Computed values

formula  case  functional  remark  result
oxygen vacancy in a stack of (010)-oriented monoclinic HfO2 between two Mo(110) electrodes  interface #2, 2.2 Å from the electrode's outermost atomic layer, first shell of 2 Hf and 1 Mo, 9.4×10¹³/cm²  HSE06  one site in one model; not checked against measurements  formation energy with the electron reservoir at the electrode Fermi level and O2 molecules as the atomic reservoir 4.25 eV; energy cost of moving oxygen from this site to an interstitial site deep in the electrode (negative when favourable) 3.77 eV; energy change on moving this site's O atom to the closer interface (negative if energetically favorable) -0.47 eV
unpassivated, adsorbate-free Si(001) surface, 2×1  reaction SiHCl3(g) → SiCl3* + H* (dissociative adsorption) at the two atoms of one dimer (bare Ge and bare Ge), 2.36 nm² surface cell  transition-state theory on HSE06-D3(BJ)//r2SCAN+rVV10  r2SCAN+rVV10 missed its lab check on barriers  log10 of the surface reaction rate constant in s⁻¹, starting from the adsorbed state, at 800 °C 8.9; log10 of the surface reaction rate constant in s⁻¹, starting from the adsorbed state, at 1000 °C 9.3
gas-phase dipolar dissociation e⁻ + CrH → Cr⁺ + H⁻ + e⁻  -  CCSD(T)//ωB97X-D3(BJ)  not checked against measurements  0 K thermochemical limit for the reaction 8.28 eV
surface reaction CHCHCO_ads → CCHCO_ads + H_ads on single-crystal Rh(111)  -  rev-vdW-DF2  not checked against measurements  reaction energy for separately adsorbed reactants and products -0.05 eV
tetragonal (P42/nmc) HfO2:Sr with Sr at a cation-site fraction of 9.38% and compensating V_O at an O-site fraction of 4.69%  unstressed, disorder represented by a single Hf29Sr3O61 quasirandom cell  LDA  the same calculation in r2SCAN+rVV10 missed its lab check; the tetragonal cell is distorted, and is tetragonal only on average  ⟨ε^S⟩, static relative permittivity 25.8; smallest principal static relative permittivity, strain-clamped 23.0; intermediate principal clamped static permittivity ε^S 25.5; largest principal static dielectric constant at fixed strain 28.9
one Pd atom on free-standing pristine monolayer InSe  -  rev-vdW-DF2 on r2SCAN+rVV10 geometries  not checked against measurements  permeation barrier across the sheet, referenced to the lowest-energy site 1.31 eV
bare C54-TiSi2(001)  butanethiol adsorbed, 1.57 nm² cell  rev-vdW-DF2//r2SCAN+rVV10  not checked against measurements; the slab has a lower form  E_ads of the molecule (negative = bound) -1.38 eV
c-silicon  nickel on a lattice site (Ni_Si), lowest-energy configuration for each charge state  HSE06  the spin is unsure  (+1/0) charge transition level above the VBM at -1.5% hydrostatic volume change 0.102 eV; (+1/0) charge transition level above the VBM at +1.5% hydrostatic volume change 0.135 eV; Fermi level above E_V at which the stable charge state changes between +1 and 0, for the lowest-energy defect orientation at +1% strain under uniaxial stress along [110] 0.061 eV
amorphous SiO2 with 4.1 OH per nm²  reaction [C4H7O2]* + Hf(NMe2)4 → NMe2* + [C4H7O2]Hf(NMe2)3 (Hf(NMe2)4 = tetrakis(dimethylamido)hafnium) at a full inhibitor layer of butanoic acid (bound by nPrCOOH + OH* → C4H7O2* + H2O; 3.4 per nm²), 1.45 nm² cell  HSE06-D3(BJ)//r2SCAN+rVV10  not checked against measurements; one patch of a glass that a learned potential made; the slab has a lower form  adsorbed-product state energy with respect to the isolated reactants -1.68 eV
(3NH2 + NH3)/AlN(0001) with one adsorbate on each top-layer Al  C atom (in C2H3O2, which has no bond to the surface; bonded to 3 H and C) of reacted acetic acid (split into C2H3O2 (with no bond to the surface) and H (on N)), adsorption density 1.00 nm⁻²  r2SCAN+rVV10  the slab has an unscreened polarization field; other products may be lower  bond distance R(C–H) 1.09 Å; interatomic distance between bonded C atoms 1.51 Å; height z (z = 0 at the top heavy atom of the adsorbate-free surface) 4.3 Å
gaseous SiMe3(OAc)  name: (acetato)trimethylsilane  ωB97M-V without VV10//ωB97X-D3(BJ)  -  net dipole moment 1.77 D
4H-silicon carbide  nitrogen–hydrogen defect pair (N_C–H_i), 4H polytype, charge +1, spin 1/2, on the quasi-cubic site of C, about Cs symmetry, nucleus: C with 4 Si at 1.89 to 1.90 Å and 1 H at 2.06 Å, 2.06 Å from the atom with the most spin, mean of 2 alike  HSE06  this charge is never the stable one  isotropic HFCC for ¹³C 25.4 MHz; dipolar part of the ¹³C hyperfine interaction, (A∥ − A_iso)/2 6.11 MHz; Voronoi spin population of the atom 0.057 electrons; atomic s spin population ρ_s (PAW sphere) 0.004 electrons; integrated p spin density inside the atomic PAW sphere 0.029 electrons
a-InGaZnO (In:Ga:Zn = 2:2:1)  In atom (bonded to 6 O at 2.09 to 2.38 Å), quenched sample no. 4, free of defects  r2SCAN  such values missed their lab check, which had only other elements; a learned potential made the glass  ¹¹⁵In NQCC (C_Q) -191 MHz; η (EFG) 0.33
polar orthorhombic HfO2 (Pca2₁) with N on 3.12% of anion sites, charge-compensated by vacancies on 1.56% of O sites  (111) film, biaxial misfit strain -2%, Hf32O61N2 computational cell  PBEsol  not checked against measurements  ⟨ε^S⟩, static relative permittivity 21.2; through-thickness static dielectric constant at fixed strain 22.6; one third of the trace of the optical dielectric tensor 5.23; κ along the long axis a (static, fixed strain) 19.1; ε_22^S (static) 22.5; static dielectric constant along the polar c axis at fixed strain 22.1
hexagonal gallium nitride  cadmium on the gallium site (Cd_Ga)  r2SCAN  -  number of unpaired electrons per defect of charge 0 1; number of unpaired electrons per defect of charge -1 0.0; m_loc(Cd), q = 0, PAW-sphere projection 0.04 Bohr magnetons
fragmentation of an isolated ZrF(OH)2 molecule into ZrF(OH)⁻ and OH upon electron attachment  -  r2SCAN-D4//ωB97X-D3(BJ)  not checked against measurements  0 K thermochemical limit for the reaction 4.95 eV